FeMoO3 (space group C2/m); r2SCAN+U; spin rotation per unit length along the spiral propagation direction 293 ° per nm; pitch length of the magnetic spiral 12 Å; deviation from collinearity of the nearest mutually rotated spins in the spin spiral 85 °
Co5Ni (space group P-3m1); r2SCAN; largest local moment 2.10 Bohr magnetons; saturation magnetization 1.83 T; modulus of the electron spin polarization P(E_F) 63 %; energetic preference for ferromagnetism over the lowest-lying alternative ordering 108 meV per magnetic atom